DFT results

| crystal | space group | theory | result |
|---|---|---|---|
| Ca6ZnIn5 | #65 | DFT (r2SCAN) | reflectivity for light of wavelength 450 nm 57 %; reflectivity for light of wavelength 550 nm 56 %; reflectivity for light of wavelength 633 nm 64 %; reflectivity for light of wavelength 650 nm 65 % |
| PtIn4Ga | #141 | DFT (r2SCAN) | Pt-5d N(E_F) per eV per Pt atom 0.18; In-5s N(E_F) per eV per In atom 0.11; In-5p N(E_F) per eV per In atom 0.24; Ga-4s N(E_F) per eV per Ga atom 0.044; Ga-4p N(E_F) per eV per Ga atom 0.29 |
| Y2Co5Ga4 | #69 | DFT (r2SCAN) | Co–Ga nearest-neighbor distance 2.33 Å; Y–Ga nearest-neighbor distance 3.02 Å |
| vimsite (CaB2O2(OH)4) | - | DFT (r2SCAN) | hole effective mass m_h* at 4° from [001] 2.1 mₑ; b-axis hole effective mass 4.4 mₑ; hole eff. mass (4° from bc-plane normal) 6.9 mₑ |
| C6H15NO2 | #2 | r2SCAN+rVV10 | electron occupation of the 2p subshell per nitrogen atom 3.9; nitrogen 2p band centre (filled states only, valence band top at zero) -6.66 eV |
| Rb3AlBi2 | #72 | r2SCAN+rVV10 | principal component of the electric field gradient at the aluminum site -0.134 ×10²¹ V/m²; η_Q(Al) 0.66; unsigned quadrupole coupling constant (QCC) of Al 0.477 MHz; highest-frequency Al NQR line 0.133 MHz; principal component of the electric field gradient at the bismuth site -42.6 ×10²¹ V/m²; η_Q(Bi) 0.23 |
| Sc4SiSe2S | #10 | DFT (r2SCAN) | Sc-3d N(E_F) per eV per Sc atom 0.65; Si-3p N(E_F) per eV per Si atom 0.087; Se-4p N(E_F) per eV per Se atom 0.067; S-3p N(E_F) per eV per S atom 0.041 |
| Ti2Nb3Zn3 | #47 | DFT (r2SCAN) | Ti-3d N(E_F) per eV per Ti atom 0.99; Nb-4d N(E_F) per eV per Nb atom 0.78; Zn-3d N(E_F) per eV per Zn atom 0.015 |
| TiVB2 | #38 | DFT (r2SCAN) | reflectance dip wavelength 530 nm; reflectance at the dip 46 % |
| SrSiTeO6 | P-31c | DFT (r2SCAN) | electron density-of-states effective mass 0.60 mₑ; electron effective density of states (Nc) at room temperature 1.2e+19 per cm³; energy separation to the next conduction band 0.31 eV; valence-band hole effective mass 8.0 mₑ; hole density-of-states effective mass 20 mₑ; 300 K effective density of valence-band states N_V 2.2e+21 per cm³ |
| C8H12I2N4Se2 | P-1 | hybrid DFT (HSE06) | computed band-gap energy 3.0 eV |
| Na2HAsO4 | P21 | hybrid DFT (HSE06) | computed min. direct gap 5.79 eV; computed SOC-corrected band gap 5.66 eV |
| ScCo4Ga3 | #123 | DFT (r2SCAN) | C_abs/V of a small sphere in water (400–700 nm) 13 μm²/μm³; C_abs/V of a small sphere in water (700–1350 nm) 5.3 μm²/μm³ |
| CaYAlO4 | #107 | DFT (r2SCAN) | mean net atomic charge of Ca from Bader analysis 1.57 e; mean net atomic charge of Y from Bader analysis 2.21 e; mean net atomic charge of Al from Bader analysis 2.59 e; mean net atomic charge of O from Bader analysis -1.59 e |
| Sr2NbMoO6 | P21/c | r2SCAN+U | average Bader volume of Sr 16.0 Å3; average Bader volume of Nb 8.8 Å3; average Bader volume of Mo 11.8 Å3; average Bader volume of O 13.1 Å3 |
| Y6FeGe2 | P-62m | DFT (r2SCAN) | electronic DOS at the Fermi energy 0.48 per eV per atom |
| TiSe2O5 | C2/c | r2SCAN+U+rVV10 shifted to the HSE06 gap | long-wavelength limit of the optical refractive index n_∞ 2.35; high-frequency dielectric constant ε_∞ 5.54; refractive index at 589 nm 2.56; optical anisotropy Δn in the long-wavelength limit 0.378; Δn(589 nm) 0.648; Abbe number V_d 6.7 |
| Mo6Fe3RhN2 | #4 | DFT (r2SCAN) | ρλ figure of merit along the worst transport axis 30.5 ×10⁻¹⁶ Ω m²; spin polarization of the current 14 % |
| Ag3PuI2F6 | #12 | r2SCAN+U | net magnetization 0.13 T |
| Ba2Ni2Ag | Immm | DFT (r2SCAN) | unsigned quadrupole coupling constant (QCC) of Ni 17.8 MHz; highest-frequency Ni NQR line 9.56 MHz; principal component of the electric field gradient at the silver site -15.2 ×10²¹ V/m²; η_Q(Ag) 0.53 |
| HfZrGeC | #187 | DFT (r2SCAN) | mean ε2 over 800–2500 nm (interband only, no Drude term) 22 |
| NbIrP | #189 | DFT (r2SCAN) | C_abs/V of a small sphere in water (400–700 nm) 11 μm²/μm³; C_abs/V of a small sphere in water (700–1350 nm) 3.9 μm²/μm³ |
| Zr2TaZn6 | #191 | DFT (r2SCAN) | electron occupation of the 4d subshell per zirconium atom 3.6; centre of gravity of the occupied Zr 4d states with respect to the Fermi energy -1.79 eV; electron occupation of the 5d subshell per tantalum atom 4.6; centre of gravity of the occupied Ta 5d states with respect to the Fermi energy -1.89 eV; electron occupation of the 3d subshell per zinc atom 9.9; centre of gravity of the occupied Zn 3d states with respect to the Fermi energy -7.28 eV |
| NaMn3O8 | #12 | r2SCAN+U | net magnetization 0.47 T; spin polarization of the density of states at the Fermi level 100 % |